formula & space group & system & theory & remark & result \\
\hline
SnS2 & P-3m1, no. 164 & (10-10) cleavage, 1T polytype, cut between atomic planes 1.06 Å apart, with S outermost on both sides & r²SCAN+rVV10 & - & broken-bond density 9.2 per nm²; longitudinal elastic constant normal to the plane 135 GPa \\
gas-phase reaction [Zn(OMe)2]2 → 2 Zn(OMe)2 & - & - & ωB97M-V//PBE0-D3(BJ) & not checked against measurements & Gibbs free energy change of the reaction at 700 K and 1 bar 41 kJ mol⁻¹ \\
reaction HfCp2N* → HfCp2* + N* on Hf/N-terminated HfN(100) & - & - & harmonic transition-state theory on RPBE//rev-vdW-DF2 & an adsorbate's ring lies on the surface, and has nearly left its metal; the barrier may be far too high, as the path may not begin at the reactant's lowest pose & log10 of the rate constant of the forward reaction in s⁻¹ at 200 °C -15.6; log10 of the rate constant of the forward reaction in s⁻¹ at 300 °C -10.7; log10 of the rate constant of the forward reaction in s⁻¹ at 400 °C -7.3 \\
reaction [Au(C2H3N3)(OH)] + C2H2N3⁻ ⇌ [Au(C2H2N3)2]⁻ + H2O in aqueous solution & - & ligand, in any protonation state: 1,2,4-triazole & ωB97M-V/SMD//B3LYP-D4 with 12 explicit outer waters plus a DLPNO-CCSD(T) correction found without them & the same calculation in ωB97M-V/SMD missed its lab check; the method's mean absolute error on like measurements is 2.3 log units & base-10 logarithm of the binding constant K at 25 °C 13.5 \\
gaseous ScCp2(SH)⁻ & - & doublet, anion of: bis(cyclopentadienyl)(sulfanyl)scandium & ωB97X-D3(BJ) & - & zero point energy (ZPE) 4.802 eV \\
TiB2 & P6/mmm, no. 191 & scandium substituting for titanium (ScTi) & RPBE on r²SCAN geometries & not checked against measurements; may not be converged with the cell's size & heat of solution of scandium (references: bulk Sc and bulk Ti) 0.63 eV \\
tetragonal SrTiO3 & I4/mcm & Mg on Ti's site next to a vacancy of O, charge +1, spin 1/2, on the O site with 4 Sr and 2 Ti at a mean 2.49 Å, about C1 symmetry, nucleus: O with 2 Ti at 1.93 to 2.02 Å and 3 Sr at 2.65 to 2.85 Å, 2.85 Å from the atom with the most spin & DD-PBE0 on HSE06 geometries & this charge is never the stable one; some of the distortion may be the host's own & isotropic ¹⁷O hyperfine constant A_iso -4.99 MHz; anisotropic ¹⁷O hyperfine coupling constant b (A∥ = a + 2b) -6.20 MHz; e²qQ/h for ¹⁷O -1.36 MHz; site spin magnetisation (Voronoi-cell integration) 0.036 electrons \\
wurtzite GaN & - & magnesium-fluorine pair (MgGa–FN), charge -1 & r2SCAN meta-GGA & such values missed their lab check & initial-state chemical shift of the nitrogen 1s binding energy for one atom 3.5 Å from the centre of the defect, referenced to the perfect lattice -0.23 eV; initial-state chemical shift of the nitrogen 1s binding energy for one atom 3.7 Å from the centre of the defect, referenced to the perfect lattice -0.64 eV; initial-state chemical shift of the nitrogen 1s binding energy for one atom 4.1 Å from the centre of the defect, referenced to the perfect lattice -0.54 eV \\
protonolysis reaction MoF6(g) + CH3SH(g) → Mo(CH3S)F5(g) + HF(g) & - & - & transition-state theory with Eckart tunneling on PW6B95-D3(BJ)//ωB97X-D3(BJ) & the same calculation in ωB97M-V missed its lab check on rates & log10(k∞/cm³ molecule⁻¹ s⁻¹) at 100 °C -22.3; log10(k∞/cm³ molecule⁻¹ s⁻¹) at 200 °C -20.6; log10(k∞/cm³ molecule⁻¹ s⁻¹) at 300 °C -19.4; log10(k∞/cm³ molecule⁻¹ s⁻¹) at 400 °C -18.6 \\
FeCl2(10-14) & - & reaction Fe* + 2 Cl* + en(g) → Fe vacancy + FeCl2(en)(g) (en = ethylenediamine) at a top Fe atom (originally bonded to 5 Cl), 1.50 nm² cell & rev-vdW-DF2//r²SCAN+rVV10 & not checked against measurements; includes a rearrangement of the surface; its electronic state is in doubt; the vacancy's form may be peculiar to r2SCAN+rVV10 & overall ΔE per removed atom -0.42 eV \\
reaction Si3H8* → SiH3SiHSiH3* + H* on Si-terminated PtSi(011) (axes b < a < c) precovered with 4.4 PF3 per nm² & - & 1.58 nm² cell & RPBE//rev-vdW-DF2 & the layer has a lower arrangement that the search missed; the search may have missed a lower arrangement of the layer & ETS relative to the gas-phase reactant 1.36 eV; difference in gas-referenced transition-state energy between the covered and clean surfaces (covered − clean) 0.88 eV \\
Cu & Fm-3m, no. 225 & Ge randomly substituted for Cu, 12.0 per 100 lattice sites & r²SCAN on PBEsol geometries & - & rough proportion of the projected density of states (PDOS) at the Fermi energy due to copper 88 %; rough proportion of the projected density of states (PDOS) at the Fermi energy due to germanium 12 % \\
NiSi & Pnma, no. 62 & Co randomly substituted for Ni, 12.0 per 100 lattice sites, or 24% of the Ni sites & DFT (PBEsol) & - & DOS at EF 0.28 states/(eV atom) \\
amorphous indium gallium zinc oxide with an atomic ratio of In:Ga:Zn = 3:1:1 & - & O atom (bonded to 3 In and 1 Zn; 2.56 Å from the defect) at interstitial H (charge +1; as a hydroxyl; nearest metals Zn at 2.4 Å, Zn at 2.4 Å, In at 2.7 Å, In at 2.9 Å and Ga at 3.0 Å) & LAK on r²SCAN geometries & such values missed their lab check; a learned potential made the glass & ¹⁷O quadrupolar coupling constant C_Q -1.45 MHz \\
H-covered 4H-SiC(11-20) & - & neutral Ga atom on Si's site, 1.07 nm² cell & HSE06-D3(BJ)//r²SCAN+rVV10 & r2SCAN+rVV10 missed its lab check; its electronic state is in doubt & segregation energy from the fifth atomic layer to the surface layer, negative if favorable -0.05 eV; segregation energy from the fifth atomic layer to the second atomic layer (negative if favourable) 0.05 eV; E(layer 3) − E(layer 5), negative if segregation is favourable -0.02 eV; segregation energy from the fifth atomic layer to the fourth atomic layer (negative if favourable) 0.00 eV; segregation energy from the fifth atomic layer to the top atomic layer, with that site's H gone to the gas as ½ H2 (negative if favourable) -1.32 eV \\
amorphous In-Ga-Zn oxide (In:Ga:Zn = 1:1:2) & - & In atom (bonded to 6 O at 2.14 to 2.58 Å), defect-free, quenched sample 7 & LAK on r²SCAN geometries & such values missed their lab check, which had only other elements; a learned potential made the glass & ¹¹⁵In quadrupolar coupling constant C_Q 230 MHz \\
amorphous SiBCN with 8% H (modelled as Si28B24N54C8H10) & - & reaction Si-N + CH3OH → Si-OCH3 + H-N of one molecule with one Si-N bond, at one 1.75 Å bond picked as typical, with the attacked Si bonded to 4 N, and the leaving N to 3 Si at angles of 99° and 125° to the bond & r²SCAN+rVV10 & not checked against measurements; the glass is a bond-switching model; this glass's gap and easiest reactions may be those of defects & E(pre-reaction complex) − E(empty glass) − E(free molecule) -0.96 eV \\
amorphous InGaZnO4 with a surface OH density of 6.9 nm⁻² & - & Si atom (in Cl2Si; bonded to 2 Cl, and to 2 O of the surface) of the adsorbed product of the step O-H* + O-SiCl3* → (O)2SiCl2* + HCl (earlier: SiCl4 binds at O-H and loses Cl as HCl), coverage 0.86 per nm² & PBEsol ΔSCF on r²SCAN+rVV10 geometries & not checked against measurements; one small patch, and a learned potential made the glass; the surface is metastable, as it has a lower form; the product may have lower forms & Si 2p3/2 core-level shift with respect to Si bound to 4 Cl atoms in gaseous SiCl4 -2.81 eV \\
O vacancy near the interface of amorphous HfO2 on monolayer MoS2 & - & 2.1 Å into the amorphous HfO2 from interface 1, total charge +2, reaction: H in the O vacancy + H on a nearby anion → the vacancy + H2 & r²SCAN+rVV10 + harmonic transition-state theory & one path at one site in one model; only H's modes are counted; no tunnelling; not checked against measurements & forward kinetic isotope effect, kH/kD, at 125 °C 3.1; forward kinetic isotope effect, kH/kD, at 400 °C 2.1; hydrogen/deuterium rate ratio of the back reaction at 125 °C 2.9; hydrogen/deuterium rate ratio of the back reaction at 400 °C 2.2 \\
O-precovered (7.3 atoms/nm²) Si termination of tetragonal MoSi2(112) with one H adatom added & - & 1.24 nm² cell & optB88-vdW//rev-vdW-DF2 & the same calculation in rev-vdW-DF2 missed its lab check on clean surfaces; the surface itself rearranges; the layer rearranges into a lower form than its reference; may include a further rebuilding of the surface & energy of formation from H2(g) 0.12 eV; ΔE_ads relative to the clean surface (positive = weaker adsorption) 0.66 eV \\
In on Hf's site near the interface of amorphous HfO2 on amorphous InGa3Zn2O8 & - & 5.7 Å into the amorphous HfO2 from interface 1, at a site bonded to 7 O & HSE06 hybrid DFT & one site in one model & integrated spin density in charge state -1 0.00 Bohr magnetons; shortest bond distance from the In atom, to a neighbouring O, charge state -1 2.102 Å; IAO partial charge on In (charge state -1) 1.21 e \\
bare rutile SnO2(110) & - & ordered monolayer of the phosphonic acid C11H23O3P (R-PO(OH)2 → RPO3H* + H*, R = undec-10-enyl, H* on a surface anion), 2.33 molecules per nm², 1 per cell & r²SCAN+rVV10 on rev-vdW-DF2 geometries & not checked against measurements; sensitive to the slab's thickness; protons moved, so the layer isn't quite the equation's product & average reaction energy per adsorbate (uncoated surface and gas as reference, negative = favourable) -5.00 eV \\
bare (111)-oriented platinum surface & - & ordered monolayer of the phosphonic acid C10H6F17O3P (R-PO(OH)2 → RPO3H* + ½ H2, R = 1H,1H,2H,2H-perfluorodecyl), 3.75 molecules per nm², 1 per cell & rev-vdW-DF2 & this kind of calculation missed its lab check & monolayer height, measured from the uncoated surface's highest atom to the molecules' highest atom with H omitted 15.4 Å \\
H2 adsorbed on Al-terminated RuAl(100) precovered with 14.9 Al per nm² & - & 1.07 nm² cell & r²SCAN+rVV10//rev-vdW-DF2 & the same calculation in rev-vdW-DF2 missed its lab check on clean surfaces; the layer is metastable & adsorption energy, with more negative values meaning stronger binding -0.06 eV; ΔE_ads relative to the clean surface (positive = weaker adsorption) -0.02 eV \\
aqueous-phase acidic hydrolysis of the silicon–nitrogen bond by H3O⁺ in silicon nitride modeled as the SiF3-N(SiH3)2 cluster & - & 4 further explicit waters, etchant at 1 mol/L, associative path & PBE0-D3(BJ)/SMD//B3LYP-D4 & this method missed its lab check; probably too high, as the hydronium must stay beside the bond; ωB97M-V's Si-N barriers are far below those from measured etch rates & ΔG‡ at 25 °C (maximum rise in G from the reactants or any prior minimum) 49.3 kJ mol⁻¹; log10(k_Eyring/s⁻¹) per bond at 25 °C with 1 mol/L etchant 4.2 \\
HfO2 with the monoclinic P21/c structure and dual cation substitution by Y (6.25%) and V (6.25%) & - & stress-free, one quasi-random Hf28Y2V2O64 cell & HSE06 hybrid DFT & not checked against measurements & shortest edge length of the pseudo-cubic unit cell 5.122 Å; middle pseudocubic lattice parameter 5.154 Å; longest pseudocubic lattice constant 5.348 Å \\
unpassivated Cu2O(111) surface & - & reaction Cu(CF3COO)* + H* (on O) → Cu vacancy holding 1 H + Cu(CF3COO)(g) at a top Cu atom (originally bonded to 1 O), 1.24 nm² cell & rev-vdW-DF2//r²SCAN+rVV10 & not checked against measurements; its electronic state is in doubt & E_des of the etch product 3.47 eV \\
tetragonal PbTiO3 & - & rhenium substituting for lead (RePb) & DD-RSH-CAM & this charge state isn't settled & nearest-neighbour Re–O distance, charge state +4 1.64 Å; Δr(Re) from the lattice site, q = +4 0.82 Å; nearest-neighbour Re–O distance, charge state +2 1.93 Å; Δr(Re) from the lattice site, q = +2 0.63 Å; nearest-neighbour Re–O distance, charge state 0 2.02 Å; Δr(Re) from the lattice site, q = 0 1.46 Å \\
metathesis reaction SiF2(CH3)2 + Al(CH3)3 → SiF(CH3)3 + Al(CH3)2F in the gas phase & - & - & CCSD(T)//ωB97X-D3(BJ) & not checked against measurements & 298 K activation enthalpy for the singlet channel measured from the separated-reactant asymptote 61.5 kJ mol⁻¹ \\
bare, unpassivated (110) GaAs & - & Ti atom (in Cl3Ti; bonded to 3 Cl, and to As of the surface) of the adsorbed product of the step TiCl4 → TiCl3* + Cl*, coverage 0.74 per nm² & r²SCAN ΔSCF on r²SCAN+rVV10 geometries & its lab check passed, but had no case like this; its calibration, in a metal, may not carry over; the product may have lower forms; less sure, as electrons probably drifted into a level that the hole pulls down; less sure for a transition metal in a compound & Ti 2p3/2 core-level binding energy (CLBE, from the surface's pre-adsorption vacuum level, aligned to one measured peak) 461.42 eV \\
V_Si-4H complex near the Si2N2O/Si(001) interface & - & 3.5 Å into the Si from interface 1 & HSE06 hybrid DFT & one site in one model; a broken-symmetry spin state; not checked against measurements & binding energy (positive if bound) relative to 4 separate atoms of interstitial H 8.4 Å into the Si (Fermi level at the VBM of Si) 7.06 eV; binding energy (positive if bound) relative to 4 separate atoms of interstitial H 8.4 Å into the Si (Fermi level at mid-gap of Si) 9.38 eV \\
polar orthorhombic (Pca21) HfO2 with La on 3.12% of the cation sites and P on 3.12% of the cation sites & - & stress-free, one quasi-random Hf30LaPO64 cell, uniform polarization reversal with the polar and spacer layers swapping roles & r²SCAN+rVV10 & not checked against measurements & end-point energy difference of the switching path (final minus initial) at fixed dopant arrangement 8.5 meV per formula unit; ½ΔP on switching, c-axis component 46.5 μC/cm2 \\